{"formula": "Ta2FeCoSnSb", "sg": "R3m, no. 160", "xc": "HSE", "calculated least direct gap [eV]": 1.66}
{"formula": "Hg2In3", "sg": "I4/mmm, no. 139", "xc": "r²SCAN", "net magnetic moment [μB per atom]": 0.00}
{"formula": "MnOs3B8", "sg": "P63/mmc, no. 194", "xc": "GGA-PBEsol", "formation energy [eV per atom]": -0.32}
{"formula": "BaLaGa3O7", "sg": "Cmm2", "xc": "r²SCAN", "bulk modulus [GPa]": 105}
{"formula": "InGe3Te", "sg": "P3m1, no. 156", "xc": "r2SCAN+rVV10", "density [g/cm³]": 5.52, "energy above competing phases [meV/atom]": 111, "cohesive energy [eV/atom]": 3.53}
{"formula": "Cs2RbInBiAs", "sg": "Ima2, no. 46", "xc": "r2SCAN+rVV10", "formation energy [eV per atom]": -0.57}
{"formula": "Ti5Al2C3 MAX phase", "xc": "r²SCAN", "resistivity at 300 K of a square wire 8 nm wide in r2SCAN [μΩ cm]": 20.0}
{"formula": "Ba3Ru2O10", "sg": "P3, no. 143", "xc": "r²SCAN", "formation energy [eV per atom]": -1.85}
{"formula": "Li2B", "sg": "R3m, no. 160", "xc": "r2SCAN+rVV10", "net magnetic moment [μB per atom]": 0.00}
{"formula": "Rb2GaAlSn4", "sg": "I-42d, no. 122", "xc": "HSE", "calculated least direct gap [eV]": 0.82}
{"formula": "CsIn2SbAs", "sg": "Pmmn, no. 59", "xc": "GGA-PBEsol", "volume [Å³ per atom]": 33.2}
{"formula": "TiTa2N3", "sg": "P63/mmc", "xc": "r²SCAN", "shear modulus [GPa]": 210, "Young's modulus [GPa]": 520}
{"formula": "B2 CaPd(111) slab", "xc": "r²SCAN", "surface energy [J/m²]": 0.90}
{"formula": "Mg2AuIn", "sg": "P4/mmm, no. 123", "xc": "r²SCAN", "volume [Å³ per atom]": 20.2}
{"formula": "CsAlO2", "sg": "Cmce, no. 64", "xc": "r2SCAN+U", "formation energy [eV per atom]": -2.81}
{"formula": "Tc7Ni", "sg": "P-3m1, no. 164", "xc": "r²SCAN", "calculated band gap [eV]": 0.00}